At the SevenNet-l3i5 (machine-learned potential) level, In2Ga2STe5 (Cm, no. 8) shows an E_form of -0.35 eV/atom.
According to mBEEF, CuZnHgBSe4 (I-4, no. 82) (remark: doubtful: it includes the strain energy of another functional's geometry) has an E_form of -0.29 eV/atom.